Simulation summary

MgSiSb₂ (R3̄m, no. 166) by revPBE (remark: doubtful: it includes the strain energy of another functional's geometry) => relative energy E_rel (reference: Pna21 structure) 139.3 meV per atom
MgSiN₂ (R3̄m, no. 166) by PET-OMat-S+D3(BJ) (machine-learned potential) => relative energy E_rel (reference: Pna21 structure) 208.3 meV per atom
ZnGeN₂ (P2₁/c, no. 14) by DFT-PBE (remark: doubtful: it includes the strain energy of another functional's geometry) => relative energy E_rel (reference: Pna21 structure) 66.57 meV per atom
Sc2O3 (R-3) by DFT-PBEsol => relative energy E_rel (reference: Pna21 structure) -3.81 meV per atom